- hydroxylated α-Al2O3(0001), with 15.3 bridging OH per nm², band of the antisymmetric deformation of CH3 bonded to Si (4 modes per cell) at the reacting site after the step O-H* + O-SiMe2(NMe2)* → (O)2SiMe2* + HNMe2 (earlier: SiMe2(NMe2)2 binds at O-H and loses NMe2 as HNMe2), 1.4 nm² cell: DFT-PBEsol (remark: not checked against measurements; the product may have lower forms; rough, from few k-points) IR band intensity per simulation cell (sum over both field directions parallel to the surface) 4.9 km/mol
- alpha-cristobalite SiO₂ (101) surface carrying 4.9 × 10¹⁴ single silanols/cm², band of the torsion of OH bonded to Hf (one mode per cell) at the reacting site before the step Hf-O-H* + SiMe3(NMe2) → Hf-O-SiMe3* + HNMe2 (earlier: HfCl4 binds at O-H and loses Cl as HCl, then H2O replaces the grafted group's Cl with OH, releasing HCl (three times)), slab model with a cell area of 1.6 nm²: DFT-PBEsol (remark: not checked against measurements; less sure, as it couples to atoms that were held) out-of-plane IR intensity per cell 15 km/mol
- TiN(111) with a full layer of O on the sites of the next N layer and H on one O in three, band of the O-H stretch of hydrogen-bonded OH bonded to three Ti (the lower in wavenumber of 2 such; one mode per cell) at the reacting site after the step O-H* + MoO2Cl2 → O-MoO2Cl* + HCl, slab model with a cell area of 0.9 nm²: rev-vdW-DF2 (remark: not checked against measurements; an idealized termination; the product may have lower forms) out-of-plane IR intensity per cell 8.9 km/mol
- adsorbate-free Mo(110), band of the antisymmetric deformation of CH3 bonded to C (2 modes per cell) at the reacting site after the step EtSH → SEt* + H* (EtSH dissociates at a bond to H), slab model with a cell area of 1.1 nm²: r²SCAN+rVV10 (remark: not checked against measurements; the product may have lower forms) out-of-plane IR intensity per cell 3.3 km/mol
- p(2×2)-O on Ru(0001) at a quarter monolayer in hcp hollows, band of the W-O stretch of O bonded to Ru and W (one mode per cell) at the reacting site after the step WF6 → WF5* + F*, slab model with a cell area of 1.0 nm²: DFT-PBEsol (remark: not checked against measurements; the product may have lower forms) out-of-plane IR intensity per cell 22 km/mol
- amorphous InGaZnO4 with 6.9 OH per nm², band of the O-H stretch of weakly hydrogen-bonded OH bonded to Ga and W (one mode per cell) at the reacting site before the step O-WF5* + H2O → O-WF4(OH)* + HF (earlier: WF6 binds at O-H and loses F as HF), 1.2 nm² cell: r²SCAN+rVV10 (remark: not checked against measurements; one small patch, and a learned potential made the glass) out-of-plane IR intensity per cell 58 km/mol
- (0001)-oriented β-Si₃N₄ with 6.0 NH₂ and 6.0 NH surface species per nm², band of the rock of NH2 bonded to Si (2 modes per cell) at the reacting site after the step N-H* + Mo(NtBu)2(NMe2)2 → N-Mo(NtBu)2(NMe2)* + HNMe2, slab model with a cell area of 1.5 nm²: rev-vdW-DF2 (remark: not checked against measurements; the product may have lower forms) out-of-plane IR intensity per cell 0.4 km/mol
- adsorbate-free Rh(111), band of the rock of CH3 bonded to Al (mixed with the Al-C stretch of CH3 bonded to Al; 2 modes per cell) at the reacting site after the step AlMe3 → AlMe2* + Me*, slab model with a cell area of 1.0 nm²: rev-vdW-DF2 (remark: not checked against measurements; the product may have lower forms) out-of-plane IR intensity per cell 6.7 km/mol
- hydroxylated monoclinic HfO2(-111), with 2.3 terminal OH and 2.3 bridging OH per nm², band of the antisymmetric Ti-Cl stretch of Cl bonded to Hf and Ti (mixed with the antisymmetric Hf-O stretch of OH bonded to two Hf; one mode per cell) at the reacting site after the step O-H* + TiCl4 → O-TiCl3* + HCl, 1.3 nm² cell: DFT-PBEsol (remark: not checked against measurements; the product may have lower forms; less sure, as it couples to atoms that were held) out-of-plane IR intensity per cell 0.1 km/mol
- otherwise H-covered Si(110), band of the Si-H stretch of SiH bonded to three Si (2 modes per cell) beside the reacting site before the step SiH2Cl2(g) → SiH2Cl* + Cl* (at two bonded surface atoms (bare Ge and bare Ge)), 1.3 nm² cell: DFT-PBEsol (remark: not checked against measurements) out-of-plane IR intensity per cell 18 km/mol
- Cl-terminated Ge(100)-(2×1) (one Cl per dimer atom), band of the Ge-Cl stretch of Cl bonded to Ge (8 modes per cell), slab model with a cell area of 1.3 nm²: DFT-PBEsol (remark: not checked against measurements; rough, from few k-points) IR band intensity per simulation cell (sum over both field directions parallel to the surface) 150 km/mol
- GaN(10-10) (bare), band of the antisymmetric deformation of CH3 bonded to Si (6 modes per cell) at the reacting site after the step SiMe3(NMe2) → SiMe3* + NMe2*, slab model with a cell area of 1.0 nm²: r²SCAN+rVV10 (remark: not checked against measurements; the product may have lower forms) out-of-plane IR intensity per cell 7.2 km/mol